G0W0@ωB97X-D3(BJ)//ωB97X-D3(BJ) run on gaseous P(iPr)Cl2, name: dichloro(isopropyl)phosphine finished: binding energy of occupied level 1 (counted from the highest, with levels of like energy grouped) = 9.6 eV, binding energy of occupied level 2 (counted from the highest, with levels of like energy grouped) = 11.6 eV, binding energy of occupied level 3 (counted from the highest, with levels of like energy grouped) = 11.9 eV, binding energy of occupied level 4 (counted from the highest, with levels of like energy grouped) = 12.8 eV, binding energy of occupied level 5 (counted from the highest, with levels of like energy grouped) = 12.8 eV, binding energy of occupied level 6 (counted from the highest, with levels of like energy grouped) = 13.4 eV
r²SCAN with semicore states run on amorphous In-Zn oxide (In:Zn = 2:1), O atom (bonded to 3 In and 1 Zn at 2.07 to 2.20 Å), defect-free, quenched sample 3 (remark: such values missed their lab check; a learned potential made the glass) finished: quadrupole coupling C_Q of ¹⁷O = -2.74 MHz
HSE06 ΔSCF on r²SCAN+rVV10 geometries run on low-quartz SiO2(0001), bare, siloxane-terminated, Cl atom (bonded to Al; one of 3 alike) of intact adsorbed AlCl3, 0.70 nm⁻² coverage (remark: not checked against measurements) finished: core-level Cl 2p3/2 binding-energy shift (relative to Cl bonded to Al in gaseous AlCl3) = -1.93 eV
r²SCAN+rVV10 run on polar o-phase (Pca21) Hf0.5Zr0.5O2 (111) layer between two grounded Rh (111) contacts, 6 cation planes thick, ordered alloy, fcc Rh strained to fit the film, abrupt single-domain model, polarization counted from cubic fluorite, with 1/2 O removed and 1/2 F added for each outermost cation at its top interface, polarized away from the top interface (remark: not checked against measurements) finished: out-of-plane electric field in the film (negative if it opposes the polarization) = 2.9 MV/cm
RPBE run on ruthenium (Fm-3m), tensile loading in the [211] direction, uniaxial stress state (remark: past the first instability in r2SCAN) finished: true tensile stress (at 21.2% tensile strain) = 41.5 GPa, true tensile stress (at 22.5% tensile strain) = 39.7 GPa
HISS run on anatase (titanium dioxide), point defect Ni_Ti, spin-polarized, total moment 1 μB at charge state -1 and 2 μB at charge state -2 (remark: a lower electronic state was found; the host also self-traps holes; such barriers missed their lab check, and real ones can be far lower) finished: Marcus capture barrier (hole capture at charge -2) = 0.04 eV
r2SCAN run on aluminum on Ru sites in the RuAl(110) / Si-terminated 3C-SiC(111) coincidence interface, 13:20 surface-cell coincidence at 16.1° rotation, SiC strained by 0.8% and -1.3%, one antisite atom per 1.64 nm² (remark: not checked against measurements; an idealized interface, with no sites tried inside the SiC; the host has moments that may be an artifact; includes a transfer of charge that parted faces wouldn't have) finished: free-surface segregation energy from a substitutional site in bulk RuAl (negative if bound) (antisite atom on the SiC fracture surface) = -0.39 eV
optB88-vdW//rev-vdW-DF2 run on reaction Cu(P(CH3)3)Cp(g) + 2 [AlH(CH3)2]2(g) → CuAl(s) + Al(CH3)2Cp(g) + 2 Al(CH3)3(g) + P(CH3)3(g) + 2 H2(g) (remark: this method missed its lab check, putting depositions too far uphill) finished: electronic reaction energy = 0.38 eV, reaction free energy with each gas at 1 bar (200 °C) = -1.75 eV, reaction free energy with each gas at 1 bar (300 °C) = -2.15 eV, reaction free energy with each gas at 1 bar (400 °C) = -2.55 eV
DD-r²SCAN run on 4H-silicon carbide, point defect Al_C, k configuration on the C sublattice, M(q = +3) = 2 μ_B, M(q = +2) = 1 μ_B (remark: the spin is unsure; the same atoms are lower as another defect) finished: transition level above valence band (+3/+2) = 0.81 eV, transition level below conduction band (+3/+2) = 2.69 eV
r²SCAN+rVV10 run on free-standing Hf0.5Zr0.5O2 slab (parent phase: polar orthorhombic Pca21, orientation: (111), cation layers: 2), 1 O²⁻ per 91 Å² in excess on the positive surface with an equal deficit on the negative surface, 1×2 cell, Hf and Zr occupying alternate planes, polar along c (remark: not checked against measurements; it may have no barrier to the lower form; only metastable) finished: energy above the lowest structure found for this film = 265 meV per cation
PBEsol on HSE06 geometries run on bixbyite In2O3 (Ia-3), Ti on In's site next to Zn on In's site, charge +1, spin 1/2, on the In site with 6 O at a mean 2.19 Å and the In site with 6 O at a mean 2.19 Å, about C1 symmetry, nucleus: O with 4 In at 2.15 to 2.29 Å, 2.66 Å from the atom with the most spin (remark: a lower, rearranged state exists) finished: isotropic ¹⁷O hyperfine coupling a = -7.51 MHz, axial ¹⁷O hyperfine coupling b (A∥ = a + 2b) = -22.2 MHz, quadrupole coupling eQVzz/h of ¹⁷O = -1.43 MHz, net spin on the atom (in its Voronoi cell) = 0.140 electrons
DD-RSH-CAM run on Ge4 S1 Se3 (P-1), point defect H_S, chemically ordered alloy finished: distance from the H atom to its nearest neighbour, Ge (charge +1) = 1.80 Å, displacement of the H atom from the lattice site (charge +1) = 0.94 Å, distance from the H atom to its nearest neighbour, Ge (charge -1) = 1.60 Å, displacement of the H atom from the lattice site (charge -1) = 1.05 Å
LAK with a full core hole on r²SCAN geometries run on amorphous In-Ga-Zn oxide (In:Ga:Zn = 2:1:1), O atom (of a hydroxyl; neighbours Zn at 2.00 Å (which has 4 O), In at 2.26 Å (5 O), In at 2.40 Å (5 O); H at 0.983 Å; 0.98 Å from the defect) at interstitial H (charge +1; as a hydroxyl; nearest metals Zn at 2.6 Å, In at 2.7 Å, In at 3.0 Å, In at 3.0 Å and In at 3.0 Å), 1 eV broadening, energy scale calibrated to ZnO's measured peak (remark: not checked against measurements; a learned potential made the glass; includes a lasting rearrangement of the glass) finished: peak cross-section of the O K-edge absorption (the only peak) = 1.49 Mb
PBE0-D3(BJ) on r²SCAN+rVV10 geometries run on amorphous WO3 network, reaction W-O + HCl → W-Cl + H-O of one molecule with one W-O bond, scissile bond of 1.76 Å chosen to give a low-energy product, attacked W center 5-fold coordinated by O, departing O 2-fold by W with a bond angle of 126° (remark: the same calculation in r2SCAN+rVV10 missed its lab check on reaction energies; a learned potential made the glass; its cells are open ones, with large voids; the search is unsure in glasses with a metal; the molecule splits at another bond first) finished: reaction energy (from the free gas and the empty glass, negative if favourable) = -0.96 eV
r²SCAN+rVV10 on rescaled rev-vdW-DF2 geometries run on inward diffusion of O at the W(110) surface, the most weakly bound atom of an adsorbed layer of 10.5 O atoms/nm² (6 per cell), with the others left on the surface, from its most stable site up to 2.15 Å deep to that 2.15 to 4.3 Å deep (remark: not checked against measurements; not the effective barrier, as the route passes a lower minimum that would trap the atom) finished: energy of the saddle point relative to the starting site (without zero-point energy) = 1.63 eV
ωB97X-D3(BJ) run on gaseous In(NH2)(NHtBu)2⁺, doublet, cation of: amidobis(tert-butylamido)indium finished: Hirshfeld charge on the In atom = 0.72 e, Hirshfeld charge on the amido ligand = -0.14 e, least positive Hirshfeld charge on one tert-butylamido ligand = -0.01 e, most positive Hirshfeld charge on one tert-butylamido ligand = 0.42 e, Hirshfeld spin population on the In atom = 0.02, Hirshfeld spin population on the amido ligand = 0.01
r²SCAN ΔSCF on r²SCAN+rVV10 geometries run on pristine AlN(10-10), Si atom (in C2H8NSi; bonded to 2 H and N, and to N of the surface) of reacted SiH3(NMe2) (split into C2H8NSi (on Al and N) and H (on Al)), 1.08 nm⁻² coverage (remark: its lab check passed, but had no case like this; other products may be lower) finished: core-level Si 2p3/2 binding energy (from the vacuum level of the adsorbate-free surface, calibrated to one measured line) = 106.37 eV
ωB97M-V/SMD//B3LYP-D4 run on 2nd TS of Hf-O scission in HfO2 wet etching (etchant HCl, water solvent, cluster model Hf(OH)F2-OHf(OH)3), 3 further explicit waters, etchant at 1 mol/L, its parts already together, a path on which the metal first binds the new group; at this point: Hf-O breaks finished: Hf-O Wiberg bond order (bond to the leaving group) = 0.06, intrinsic atomic orbital charge on the central Hf = 1.79 e, intrinsic atomic orbital charge on the leaving O = -0.85 e
r2SCAN run on amorphous In-Ga-O with In:Ga = 3:1, O atom (of a hydroxyl; neighbours In at 2.21 Å (which has 5 O), In at 2.22 Å (4 O); H at 0.987 Å; 0.99 Å from the defect) at interstitial H (charge -1; as a hydroxyl; nearest metals In at 2.5 Å, In at 2.6 Å, In at 2.8 Å, In at 3.0 Å and In at 3.3 Å) (remark: not checked against measurements; a learned potential made the glass; it may ionize in a larger cell; metals trap two of the electrons, and in HSE06 such forms are almost never as stable as charge +1; without the cell's charged background, about 0.2 eV higher per unit of positive charge; with the core hole its sign may differ) finished: initial-state O 1s binding-energy shift (relative to its element's mean in the defect-free film) = 0.85 eV, initial-state O 1s binding-energy shift (relative to the same atom without the defect) = 1.24 eV
r²SCAN+rVV10 run on a free-standing (100) film of 3 cation layers cut from tetragonal (P42/nmc) HfO2, indexed on a 3.6 × 3.6 × 5.2 Å cell, bare (remark: not checked against measurements; the film left that phase as it relaxed, and what it became depends on the search) finished: spacing between cation layers 1 and 2 (counted from the face with the higher vacuum level) = 1.584 Å, spacing between cation layers 2 and 3 (counted from the face with the higher vacuum level) = 1.719 Å
HSE06-D3(BJ)//r²SCAN+rVV10 run on hydroxylated α-Al2O3(0001), with 15.3 bridging OH per nm², reaction O-H* + In(acac)3 → O-In(acac)2* + Hacac (first ligand exchange), simulation cell of area 1.37 nm² (remark: not checked against measurements) finished: adsorption energy before reaction (negative if bound) = -2.01 eV, reaction energy (from the separated reactants to the separated products) = -0.67 eV, reaction energy (from the separated reactants to the separated products, at the best site found) = -1.17 eV, reaction energy (from the separated reactants to the adsorbed products, before desorption) = -1.02 eV, desorption energy of the gaseous product = 0.35 eV
r2SCAN run on amorphous In-Zn-O with In:Zn = 1:2, O atom (bonded to 1 In and 3 Zn; 3.93 Å from the defect) at an O vacancy (charge +2; the missing O was bonded to 2 In and 2 Zn; nearest metals Zn at 2.2 Å, In at 2.5 Å, In at 2.6 Å, Zn at 2.7 Å and Zn at 3.1 Å) (remark: such values missed their lab check; a learned potential made the glass) finished: quadrupole coupling C_Q of ¹⁷O = 2.91 MHz, field-gradient asymmetry η = 0.71
RPBE run on Mn at the Mo(110)/N-terminated wurtzite AlN(000-1) coincidence interface, one solute per 0.84 nm² of interface, lattice-matched at 6:5 surface cells with a 19.5° twist, mismatch strain of 1.4% and -0.6% taken up by AlN (remark: the same calculation in r2SCAN missed its lab check; an idealized interface, with no sites tried inside the AlN) finished: Rice-Wang change in the work of separation per solute atom (negative if embrittling) (solute on the Mo fracture surface) = 0.07 eV
RPBE//rev-vdW-DF2 run on reaction Rh(Me-amd)(CO)2* → Rh(CO)2* + Me-amd* on Rh(111) precovered with 1.9 Me-amd per nm², 1.57 nm² cell, Me-amd: N,N'-dimethylacetamidinate (remark: the saddle has no imaginary mode on a rigid slab; the saddle is mainly another motion than the bond's breaking; it binds differently on the clean surface) finished: energy of the transition state less that on the clean surface, both relative to the gas = 0.60 eV